We ran DFT-PBEsol on Zr$_{4}$BiAs$_{3}$Se$_{4}$ in Cm, no. 8 and found that its v$_{L}$ (polycrystal) is 4.920 km/s, its polycrystalline shear wave velocity is 2.875 km/s and its Debye temperature derived from elastic moduli is 344.9 K.
We ran DFT-PBEsol on Ca$_{2}$LaNbO$_{6}$ in C2/m, no. 12 and found that its m$_{e}$* is 0.88 m_0.
We ran Stillinger-Weber (force field) on Cd$_{4}$Zn$_{2}$Se$_{3}$STe$_{2}$ in C2, no. 5 and found that its bulk modulus B$_{0}$ is 55 GPa.
When Rb$_{2}$KTcO$_{4}$ in I-4, no. 82 (at 10 GPa) is calculated with r2SCAN+D3(BJ)-ATM (remark: without LO-TO splitting), the highest phonon wavenumber at q = 0 (without LO–TO splitting) is 848 cm-1.
We ran DFT (r2SCAN) on TaNbCuAl$_{3}$ in R3m, no. 160 (uniaxial [1-100] strain of -1%) (remark: without LO-TO splitting) and found that its highest phonon wavenumber at q = 0 (without LO–TO splitting) is 557 cm-1.
When face-centered cubic Au (uniaxial [001] strain of -3%) is calculated with DFT (r2SCAN) (remark: doubtful: the k-mesh, or the interpolation on it, may be too coarse), the intrinsic resistivity at 300 K is 2.9 micro-ohm cm. Experimentally, unstrained Au (fcc, Fm-3m) has a resistivity of 2.2 μΩ cm (293 K).
We ran BEEF-vdW on CsBaCl3 in P4/mbm and found that its volume per atom is 42.2 Å^3/atom.
When ZnBAlS4 in I-4 is calculated with DFT (r2SCAN), the hole effective mass (harmonic mean over directions) is 1.186 m_0.